First-principles data

At the r2SCAN meta-GGA level, NiZrSb (Pnma, orthorhombic) shows a mean atoms-in-molecules (AIM) charge on Zr of 1.42 e, a mean atoms-in-molecules (AIM) charge on Ni of -0.59 e and a mean atoms-in-molecules (AIM) charge on Sb of -0.83 e.
At the r²SCAN+U level, Cr2FeBaO8 (P-1, triclinic) shows a mean atoms-in-molecules (AIM) charge on Ba of 1.69 e, a mean atoms-in-molecules (AIM) charge on Fe of 1.67 e, a mean atoms-in-molecules (AIM) charge on Cr of 2.19 e and a mean atoms-in-molecules (AIM) charge on O of -0.97 e.
At the r2SCAN meta-GGA level, Pr6Fe13Pb (I4/mcm) shows a mean atoms-in-molecules (AIM) charge on Pr of 1.06 e, a mean atoms-in-molecules (AIM) charge on Fe of -0.33 e and a mean atoms-in-molecules (AIM) charge on Pb of -2.03 e.
At the r²SCAN+rVV10 level, GdTeI (Pmmn) shows a mean atoms-in-molecules (AIM) charge on Gd of 1.80 e, a mean atoms-in-molecules (AIM) charge on Te of -1.16 e and a mean atoms-in-molecules (AIM) charge on I of -0.64 e.
According to r²SCAN+rVV10, In3Tl6Br14 (P3, trigonal) has a mean atoms-in-molecules (AIM) charge on Tl of 0.70 e, a mean atoms-in-molecules (AIM) charge on In of 1.34 e and a mean atoms-in-molecules (AIM) charge on Br of -0.58 e.
At the r2SCAN meta-GGA level, Rh4MgB4 (P42/nmc, tetragonal) shows a mean atoms-in-molecules (AIM) charge on Mg of 1.69 e, a mean atoms-in-molecules (AIM) charge on Rh of -0.39 e and a mean atoms-in-molecules (AIM) charge on B of -0.03 e.
According to r2SCAN meta-GGA, GaIr2BaSi (P4/nmm, tetragonal) has a mean atoms-in-molecules (AIM) charge on Ba of 1.24 e, a mean atoms-in-molecules (AIM) charge on Ir of -1.29 e, a mean atoms-in-molecules (AIM) charge on Ga of 0.51 e and a mean atoms-in-molecules (AIM) charge on Si of 0.83 e.
At the r2SCAN meta-GGA level, Ga4PdLa (Cmcm, orthorhombic) shows a mean atoms-in-molecules (AIM) charge on La of 1.41 e, a mean atoms-in-molecules (AIM) charge on Pd of -1.02 e and a mean atoms-in-molecules (AIM) charge on Ga of -0.10 e.
At the r2SCAN meta-GGA level, Al4Au3Ca2Ge (P-4m2, tetragonal) shows a mean atoms-in-molecules (AIM) charge on Ca of 1.43 e, a mean atoms-in-molecules (AIM) charge on Au of -2.65 e, a mean atoms-in-molecules (AIM) charge on Al of 1.60 e and a mean atoms-in-molecules (AIM) charge on Ge of -1.30 e.
At the r2SCAN meta-GGA level, ZrLu15O24 (C2, monoclinic) shows a mean atoms-in-molecules (AIM) charge on Lu of 2.17 e, a mean atoms-in-molecules (AIM) charge on Zr of 2.53 e and a mean atoms-in-molecules (AIM) charge on O of -1.46 e.
According to r2SCAN meta-GGA, Ga3AuPd4Sr2 (P-4m2, tetragonal) has a mean atoms-in-molecules (AIM) charge on Sr of 1.43 e, a mean atoms-in-molecules (AIM) charge on Pd of -0.75 e, a mean atoms-in-molecules (AIM) charge on Au of -0.62 e and a mean atoms-in-molecules (AIM) charge on Ga of 0.24 e.
At the r2SCAN meta-GGA level, Cu9Pd2Rh (P4/mmm, tetragonal) shows a mean atoms-in-molecules (AIM) charge on Rh of -0.39 e, a mean atoms-in-molecules (AIM) charge on Pd of -0.40 e and a mean atoms-in-molecules (AIM) charge on Cu of 0.13 e.